Simulation summary

Crystal & Symmetry & Theory & Remark & Formation energy per atom [eV/atom] \\
\hline
Cu2GaBO4 & I-4 & DFT-r2SCAN & - & -1.49 \\
Sc$_{2}$TiPt$_{3}$ & Immm, orthorhombic & AM05 & doubtful: it includes the strain energy of another functional's geometry & -1.08 \\
Ba3In2O6 & I4/mmm & SCAN+rVV10 & doubtful: it includes the strain energy of another functional's geometry & -2.51 \\
MgZn2S3 & Pmn21 & DFT-r2SCAN & - & -1.21 \\
Ba$_{3}$Ti$_{2}$Se$_{6}$ & I4/mmm, tetragonal & DFT (LDA) & doubtful: it includes the strain energy of another functional's geometry & -1.64 \\
stannite Cu2HgGeTe4 & I-42m & DFT (LDA) & doubtful: it includes the strain energy of another functional's geometry & -0.04 \\
Sc$_{2}$SSe$_{2}$ & Immm, orthorhombic & PET-OMat-S+D3(BJ) (machine-learned potential) & - & -1.81 \\
Hf2Ti4CN5 & P3m1 & vdW-DF-cx & doubtful: it includes the strain energy of another functional's geometry & -1.80 \\
Au2AgZn & C2/m & SevenNet-0 (machine-learned potential) & doubtful: it relaxed to a cell whose proportions differ from the given one's by over 8% & -0.14 \\
Sc$_{2}$AlN & P6$_{3}$/mmc, hexagonal & MACE-MPA-0 (machine-learned potential) & - & -1.13 \\
V$_{5}$Pb & Cmmm, orthorhombic & DFT (LDA) & doubtful: it includes the strain energy of another functional's geometry & 0.15 \\
LaYSc2Ge2O10 & C2 & DFT-PBEsol & - & -2.93 \\
La$_{2}$CuZnSi$_{2}$ & P$\bar{6}$m2, hexagonal & DFT-PBEsol & - & -0.63 \\
Ta4Al3GaB4 & Cm & SCAN & doubtful: it includes the strain energy of another functional's geometry & -0.47 \\
In$_{4}$NP$_{2}$As & Pmm2, orthorhombic & PET-OMAD-S (machine-learned potential) & - & -0.07 \\
PtAl3 & P63/mmc & PET-OMat-S (machine-learned potential) & - & -0.52 \\
Y$_{2}$MgAl & P4/mmm, tetragonal & optB88-vdW & - & -0.30 \\
MgCd$_{2}$HgSSe$_{3}$ & Pm, monoclinic & SG4 & - & -0.59 \\
TaRu$_{5}$Al$_{4}$ & P4/mmm, tetragonal & DFT-HSE06 & doubtful: it includes the strain energy of another functional's geometry & -0.86 \\
ScAgSiSn & Pmmm, orthorhombic & PET-OMat-S (machine-learned potential) & - & -0.27 \\
CaScZnGa & F-43m & DFT-PBEsol & - & -0.38 \\
AgCuCdGeS$_{4}$ & I$\bar{4}$, tetragonal & r2SCAN+rVV10 & - & -0.52 \\
FeCo$_{2}$NiN & P4/mmm, tetragonal & DFT-PBEsol & - & -0.06 \\
TaNbWMo3 & Pm & WC & doubtful: it includes the strain energy of another functional's geometry & -0.14 \\